{"formula": "KFeSe₂", "sg": "C2/c", "xc": "HSE06", "clamped-ion dielectric permittivity ε(∞)": 5.46, "index of refraction": 2.34, "refractive index anisotropy (Δn)": 0.487, "reflectance R (hν < E_g)": 0.160, "high-frequency polarizability α_∞ [Å³ per formula unit]": 15.4}
{"formula": "AlSiSe3", "sg": "P-31m", "case": "at 300 K", "xc": "r²SCAN+rVV10", "50% quantile of the κ_L-weighted phonon frequency distribution [1/cm]": 57, "90% quantile of the κ_L-weighted phonon frequency distribution [1/cm]": 105}
{"formula": "ZnSc₂VO₆", "sg": "P1", "xc": "r²SCAN+U and HSE06", "remark": "signs depend on the cell's orientation", "piezoelectric coefficient e11 [C/m²]": -0.28, "piezoelectric coefficient e12 [C/m²]": -1.20, "piezoelectric coefficient e13 [C/m²]": -0.72, "piezoelectric coefficient e14 [C/m²]": 0.43, "piezoelectric coefficient e15 [C/m²]": -0.77, "piezoelectric coefficient e16 [C/m²]": -0.23}
{"formula": "Pt₃Bi₂S₂", "sg": "I2₁3", "xc": "r²SCAN + spin-orbit coupling", "remark": "The undoped crystal's own electrons and holes change the coefficient by 10 μV/K or more up to 10²¹ per cm³ at 300 K, up to 10²¹ at 600 K and up to 10²¹ at 900 K, and the second set's often at heavier doping and lower temperature too. Those values, of which some even have their sign reversed, hang on the overlap, and on giving electrons and holes the same relaxation time. r2SCAN can close a real gap", "intrinsic thermopower at 300 K with a scattering rate proportional to the density of states [μV/K]": 16, "intrinsic thermopower at 600 K with a scattering rate proportional to the density of states [μV/K]": 11, "intrinsic thermopower at 900 K with a scattering rate proportional to the density of states [μV/K]": 1}
{"formula": "Sc6WO12", "sg": "R-3", "xc": "r2SCAN", "RMS displacement per Cartesian direction of O atoms at 0 K [pm]": 5.4, "RMS displacement per Cartesian direction of O atoms at 300 K [pm]": 7.8, "RMS displacement per Cartesian direction of Sc atoms at 0 K [pm]": 4.2, "RMS displacement per Cartesian direction of Sc atoms at 300 K [pm]": 7.1, "RMS displacement per Cartesian direction of W atoms at 0 K [pm]": 2.6, "RMS displacement per Cartesian direction of W atoms at 300 K [pm]": 5.5}
{"formula": "Bi₂ZnF₈", "sg": "C2/m", "xc": "r2SCAN", "clamped-ion dielectric permittivity ε(∞)": 2.93, "ionic dielectric constant": 15.8, "index of refraction": 1.71, "refractive index anisotropy (Δn)": 0.034, "reflectance R (hν < E_g)": 0.069, "high-frequency polarizability α_∞ [Å³ per formula unit]": 14.9}
{"formula": "Ag2SeO3", "sg": "P21/c", "case": "holes", "xc": "r²SCAN + spin-orbit coupling", "600 K Seebeck coefficient when doped to 1e+18 carriers per cubic centimeter [μV/K]": 810, "600 K Seebeck coefficient when doped to 1e+19 carriers per cubic centimeter [μV/K]": 612, "600 K Seebeck coefficient when doped to 1e+20 carriers per cubic centimeter [μV/K]": 414, "600 K Seebeck coefficient when doped to 1e+21 carriers per cubic centimeter [μV/K]": 218}
{"formula": "SrZnNiF6", "sg": "P-31c", "xc": "r²SCAN+U", "volume per atom [Å3/atom]": 14}
{"formula": "NbRhSn", "sg": "F-43m", "xc": "r2SCAN", "highest polar longitudinal optical phonon frequency [1/cm]": 263}
{"formula": "orthorhombic zinc monoarsenide", "case": "hole-type charge carriers", "xc": "HSE06 + spin-orbit coupling", "600 K Seebeck coefficient when doped to 1e+18 carriers per cubic centimeter [μV/K]": 504, "600 K Seebeck coefficient when doped to 1e+19 carriers per cubic centimeter [μV/K]": 309, "600 K Seebeck coefficient when doped to 1e+20 carriers per cubic centimeter [μV/K]": 135}
{"formula": "CrSeS", "sg": "P6₃mc", "case": "at 300 K", "xc": "r²SCAN+rVV10", "median phonon group velocity (heat-carrying modes, minimum-κ direction) [km s⁻¹]": 1.4, "median relaxation time τ of the heat carriers in the most thermally resistive direction [ps]": 60}
{"formula": "BaCaMg₂Ge₂", "sg": "P-3m1", "xc": "r2SCAN", "root-mean-square displacement of barium along the c axis at 298 K [Å]": 0.106, "rms displacement of Ba perpendicular to c at 298 K [Å]": 0.121, "root-mean-square displacement of calcium along the c axis at 298 K [Å]": 0.115, "rms displacement of Ca perpendicular to c at 298 K [Å]": 0.131, "root-mean-square displacement of magnesium along the c axis at 298 K [Å]": 0.192, "rms displacement of Mg perpendicular to c at 298 K [Å]": 0.104}
{"formula": "Sc₄C₂SbSe", "sg": "P-6m2", "xc": "PBEsol + spin-orbit coupling", "highest phonon energy ħω_max [meV]": 69}
{"formula": "YRhTe", "sg": "F-43m", "xc": "r2SCAN", "remark": "signs depend on the cell's orientation", "piezoelectric coefficient e14 [C/m²]": 0.11}
{"formula": "Gd₄Si₃S₁₂", "sg": "R3c", "xc": "r2SCAN", "vibrational Helmholtz free energy at 50 K [meV atom⁻¹]": 44, "vibrational Helmholtz free energy at 100 K [meV atom⁻¹]": 40, "vibrational Helmholtz free energy at 200 K [meV atom⁻¹]": 24, "vibrational Helmholtz free energy at 298 K [meV atom⁻¹]": -1, "vibrational Helmholtz free energy at 600 K [meV atom⁻¹]": -119, "vibrational Helmholtz free energy at 1000 K [meV atom⁻¹]": -334}
{"formula": "Sb₃AsTe₆", "sg": "P2₁/m", "xc": "r²SCAN + spin-orbit coupling", "remark": "The undoped crystal's own electrons and holes change the coefficient by 10 μV/K or more up to 10¹⁹ per cm³ at 300 K, up to 10²⁰ at 600 K and up to 10²⁰ at 900 K, and the second set's often at heavier doping and lower temperature too. Those values, of which some even have their sign reversed, hang on the gap, and on giving electrons and holes the same relaxation time. r2SCAN usually makes a gap too narrow. HSE06 gives these bands a gap of 0.28 eV", "σ_3/τ (undoped, 300 K) [×10¹⁸ per Ω m s]": 0.12, "σ_3/τ (undoped, 600 K) [×10¹⁸ per Ω m s]": 0.61, "σ_3/τ (undoped, 900 K) [×10¹⁸ per Ω m s]": 1.4}